Calculated properties

compound, space group, method, compression modulus [GPa]
tetragonal La2YInO, No. 123, r2SCAN+rVV10, 76